Al$_{2}$Te$_{5}$ (C2/m, monoclinic) was studied in HISS+SOC, where its calculated minimum direct band gap equals 1.792 eV.
Within HSE06, ordered AlP$_{0.8}$Sb$_{0.2}$ (100) (I$\bar{4}$, tetragonal) (4.4 Å film) is found to have a calculated minimum direct band gap of 0.789 eV.
ordered HgS$_{0.5}$Te$_{0.5}$ (110) (I$\bar{4}$2d, tetragonal) (8.8 Å film) was studied in N12-SX, where its calculated minimum direct band gap equals 1.442 eV.
Within r2SCAN, LaO$_{2}$ (010) (C2/m, monoclinic) (8.2 Å film) is found to have a calculated minimum direct band gap of 3.127 eV.
Within HSE06, SrCaZnAs$_{2}$ (110) (Cmc2$_{1}$, orthorhombic) (8.2 Å film) is found to have a calculated minimum direct band gap of 1.597 eV.
Within PBEsol, cubic barium fluoride (110) (Fm$\bar{3}$m, cubic) (4.3 Å film) is found to have a calculated minimum direct band gap of 6.040 eV. As measured, bulk BaF2 (fluorite, Fm-3m) has a smallest direct gap of 11.0 eV (single crystal, Γ15-Γ1 interband transition, above exciton peak, reflection spectra).
CsAlH2 (Cmcm) was studied in N12-SX, where its calculated minimum direct band gap equals 1.487 eV.
Within HSE06, Ca$_{2}$GeS$_{4}$ (001) (Fddd, orthorhombic) (11.3 Å film) is found to have a calculated minimum direct band gap of 3.288 eV.
The (100) surface of BaHAt (P4/nmm) (11.8 Å film) was studied in HSE06, where its calculated minimum direct band gap equals 3.626 eV.
Ga$_{2}$GeTe (110) (I$\bar{4}$2d, tetragonal) (12.6 Å film) was studied in r2SCAN, where its calculated minimum direct band gap equals 1.022 eV.
LaHfSbO$_{6}$ (11$\bar{2}$0) (P312, trigonal) (8.1 Å film) was studied in HSE06, where its calculated minimum direct band gap equals 4.234 eV.
Within HSEsol, Mg$_{3}$HfTi$_{2}$N$_{6}$ (010) (C2/m, monoclinic) (13.8 Å film) is found to have a calculated minimum direct band gap of 1.677 eV.
The (010) surface of Sr2SiO4 (Fddd) (7.6 Å film) was studied in r²SCAN+D3(BJ)-ATM, where its calculated minimum direct band gap equals 2.711 eV.
Ba$_{5}$Sb$_{4}$ (001) (Cmce, orthorhombic) (18.0 Å film) was studied in r2SCAN, where its calculated minimum direct band gap equals 0.852 eV.
BaTiV$_{2}$O$_{8}$ (110) (C2/m, monoclinic) (14.1 Å film) was studied in PBEsol, where its calculated minimum direct band gap equals 1.006 eV.
Within HISS+SOC, Cs$_{2}$CdGeTe$_{4}$ (I$\bar{4}$2m, tetragonal) is found to have a calculated minimum direct band gap of 2.141 eV and a hole eff. mass (directional harmonic avg.) of 0.487 m₀.
Within HSE06, double perovskite Sr$_{2}$YSbO$_{6}$ is found to have a calculated minimum direct band gap of 5.916 eV.
ThOHCl (R$\bar{3}$m, rhombohedral) was studied in HISS, where its calculated minimum direct band gap equals 6.234 eV and its hole eff. mass (directional harmonic avg.) equals 0.923 m₀.
Within SG4, the (11-20) surface of CsScGeBr6 (P312) (14.0 Å film) is found to have a calculated minimum direct band gap of 2.787 eV.
A slab model of the (110) surface of AgBSe$_{2}$ (about 8 Å thick (on the ordered crystal's own axes), with Te for the outermost Se) was studied in sX-LDA, where its calculated minimum direct band gap equals 1.924 eV.
Within HSE06, ordered Si$_{0.5}$Sn$_{0.5}$ (001) (Fmmm, orthorhombic) (11.0 Å film, hydrogen-capped) is found to have a calculated minimum direct band gap of 0.498 eV.
Within HSE06, the (010) surface of NaC (Immm) (8.1 Å film) is found to have a calculated minimum direct band gap of 4.535 eV.
Within HSE06, NaRaIrH$_{6}$ (110) (F$\bar{4}$3m, cubic) (11.2 Å film) is found to have a calculated minimum direct band gap of 4.229 eV.
Within HSE06@PBE, tetragonal thallium monosulfide (I4/mcm, tetragonal) is found to have a calculated minimum direct band gap of 1.500 eV. In experiments on TlS (TlS II, α-NaFeO2 type, R-3m), the optical gap is 1.0 eV (298 K, metastable high-pressure phase, measured at ambient pressure; approximate, ±0.1 eV, optical absorption).
Cu$_{2}$HgGeS$_{3}$Te (Cm, monoclinic) was studied in HSE06, where its calculated minimum direct band gap equals 0.908 eV and its hole eff. mass (directional harmonic avg.) equals 0.398 m₀.
Within HSE03, MgSn$_{4}$Te$_{5}$ (R$\bar{3}$m, rhombohedral) is found to have a calculated minimum direct band gap of 0.328 eV.
Within MS1, ordered InP$_{0.5}$As$_{0.5}$ (Pmn2$_{1}$, orthorhombic) is found to have a calculated minimum direct band gap of 0.285 eV.
alpha-cristobalite germanium dioxide (100) (12.5 Å film) was studied in sX-LDA, where its calculated minimum direct band gap equals 4.983 eV. Experiment gives bulk GeO2 (rutile, P42/mnm) a band gap of 4.68 eV.
Within r2SCAN, CsMgI3 (P63/mmc) is found to have a calculated minimum direct band gap of 3.824 eV. When it is measured, the band gap is 4.8 eV (CsNiCl3 type, approximate value).
Within HSE12, Al$_{3}$PAs$_{2}$ (110) (Cmc2$_{1}$, orthorhombic) (11.9 Å film) is found to have a calculated minimum direct band gap of 2.661 eV.
ordered Cd$_{0.5}$Hg$_{0.5}$Te (110) (I$\bar{4}$2d, tetragonal) (6.9 Å film) was studied in HSE06, where its calculated minimum direct band gap equals 1.776 eV.
Within HSE06, TiPtO$_{4}$ (I4$_{1}$md, tetragonal) is found to have a calculated minimum direct band gap of 2.357 eV.